DFT results

a single Ag adatom at a B step (with a triangular microfacet) of Au(111) by r2SCAN+rVV10 → dNN(Au) at the step foot 2.69 Å, Bader charge at the step's foot 0.27 e, magnitude of the Hirshfeld spin moment at the step's foot 0.00 μ_B